Calculated properties

ordered Sc0.5Ga0.5N (space group No. 59); MS2; enthalpy of formation: -1.06 eV per atom
Pb2ScPS6 (space group No. 225); PET-OMAD-S (machine-learned potential) (remark: without LO-TO splitting); highest-frequency Γ mode without LO–TO splitting: 409 cm-1